{"compound": "Pt2Ni3", "space_group": "R-3m", "system": "Au-on-Pt substitution (Au_Pt), dopant: Au, 25%", "method": "PBEsol", "D(E) averaged from about 0.4 eV below to about 0.4 eV above EF [states/eV per atom]": 1.409, "near-EF spin polarization [%]": -56.39, "total magnetic moment per cell [μB]": 4.902, "largest on-site spin moment [μB]": 0.782}
{"compound": "Ba4Ni7PtP12", "space_group": "P-1", "method": "PET-OMat-S (machine-learned potential)", "GH [GPa]": 34.95, "Hill-averaged Young's modulus [GPa]": 91.10, "frequency of the highest optical mode at Γ in the computed cell [1/cm]": 435.3, "BaPt2P3–BaNi2P3 mixing energy (P21/c endmembers as reference) [meV per atom]": 0.045, "ν (Hill average)": 0.303, "aggregate compressional wave velocity VP [km/s]": 4.899}
{"compound": "θ-Al2O3", "space_group": "C2/m", "method": "HSE06", "computed largest energy gap near the Fermi level [eV]": 6.493, "computed energy of the lowest unoccupied state relative to the highest occupied state [eV]": 6.493, "experimental value": "band gap = 7.4 eV (θ)"}
{"compound": "Cd4Zn4S5Te3", "space_group": "P3m1", "system": "neutral Te vacancy (next to 1 Cd and 3 Zn), 48-atom cell, from the pure elements", "method": "PBEsol", "E_form [eV]": 2.70}
{"compound": "Hf2Ti3Al2C3", "space_group": "R3m", "system": "B-on-C substitution (B_C) (next to 6 Hf), 1 out of 12", "method": "PBEsol", "substitutional energy [eV]": 1.57}
{"compound": "TaVFe4", "space_group": "F-43m", "system": "Mn substituting for Fe, 1 in 16", "method": "r2SCAN", "remark": "doubtful: the cell isn't fully relaxed", "D(E) averaged from about 0.4 eV below to about 0.4 eV above EF [states/eV per atom]": 0.799, "near-EF spin polarization [%]": 43.89, "total magnetic moment per cell [μB]": 37.31, "largest on-site spin moment [μB]": 2.402}
{"compound": "Pt3In(0001) surface", "space_group": "P6_3/mmc", "system": "9.2 Å slab", "method": "LDA", "computed electronic band gap [eV]": 0.00, "experimental value": "bulk Pt3In (Cu3Au type, Pm-3m): band gap = 0 eV (a metal, no gap)"}
{"compound": "HfTaCN", "space_group": "P3m1", "method": "r2SCAN+D3(BJ)", "formation enthalpy [eV atom⁻¹]": -1.25}
{"compound": "LaPd4Al", "space_group": "Cmmm", "system": "Sc-on-La substitution (Sc_La), 1 out of 6", "method": "r2SCAN+SOC", "D(E) averaged from about 0.4 eV below to about 0.4 eV above EF [states/eV per atom]": 0.361}
{"compound": "Na3LiC2O6", "space_group": "P-6m2", "method": "HSE06", "formation enthalpy [eV atom⁻¹]": -1.75}
{"compound": "BeZnSn2As4(100) surface", "space_group": "I-4", "system": "5.7 Å slab", "method": "r2SCAN", "IP [eV]": 4.72}
{"compound": "Ti3RuZn2(110) surface", "space_group": "P4/mmm", "system": "10.9 Å slab", "method": "HSE06", "D(E) averaged from about 0.2 eV below to about 0.2 eV above EF [states/eV per atom]": 0.636}
{"compound": "Pb4SeTe3", "space_group": "Pm", "system": "neutral Se-on-Te antisite (site 1 of 3), 32-atom cell", "method": "HSE06", "remark": "doubtful", "computed largest energy gap near the Fermi level [eV]": 0.559, "computed energy of the lowest unoccupied state relative to the highest occupied state [eV]": 0.559}
{"compound": "Sc4NiCu3", "space_group": "P4/mmm", "system": "(110) surface, 4.5 Å film", "method": "r2SCAN", "computed electronic band gap [eV]": 0.00}
{"compound": "PdNi3", "space_group": "R-3m", "method": "PET-OMat-S (machine-learned potential)", "single-crystal elastic constant C44 [GPa]": 71.56, "ν (Hill average)": 0.315, "aggregate compressional wave velocity VP [km/s]": 5.529, "isotropic aggregate VS [km/s]": 2.871, "elastic-constant Debye temperature TD [K]": 416.9}
{"compound": "Mg6GaSn", "space_group": "P4/mmm", "system": "As-on-Sn substitution (As_Sn), 1 out of 8", "method": "MS0", "D(E) averaged from about 0.4 eV below to about 0.4 eV above EF [states/eV per atom]": 0.363}
{"compound": "PdPtCu2", "space_group": "P4/mmm", "method": "r2SCAN+SOC", "remark": "doubtful: the average over energy may be far from the value at the Fermi level itself, and can even change the other way", "D(E) averaged from about 0.4 eV below to about 0.4 eV above EF [states/eV per atom]": 1.033}
{"compound": "Rb2PdCl4F2", "space_group": "C2/m", "method": "HSE12", "computed largest energy gap near the Fermi level [eV]": 3.064, "computed energy of the lowest unoccupied state relative to the highest occupied state [eV]": 3.064}
{"compound": "ordered Ge1.5Si2.5C3", "space_group": "P1", "system": "S-on-C substitution (S_C) (site 6 of 6), 1 out of 12", "method": "r2SCAN", "D(E) averaged from about 0.4 eV below to about 0.4 eV above EF [states/eV per atom]": 0.133}
{"compound": "LiMgPdSn-type TiFeCoSn(110) surface", "system": "6.3 Å slab", "method": "LDA", "remark": "doubtful", "WF [eV]": 4.84}
{"compound": "RbSnCl3(010) surface", "space_group": "Amm2", "system": "19.0 Å slab", "method": "HISS", "remark": "doubtful: the cells may differ in a second way, such as a distortion that only some of them made, so their differences needn't come from the stated change", "computed electronic band gap [eV]": 2.78}
{"compound": "TlOCl", "space_group": "Pmmn", "system": "freestanding sheet, 3L", "method": "rVV10", "E_vac − E_CBM [eV]": 7.08}
{"compound": "NbSn2S6", "space_group": "P-31m", "method": "rVV10", "cell volume per atom [Å³ per atom]": 23.2}
{"compound": "CsVI3(10-10) surface", "space_group": "P6_3/mmc", "system": "20.7 Å slab", "method": "HSE06", "remark": "not the ground state", "specific surface energy [J m⁻²]": 0.06}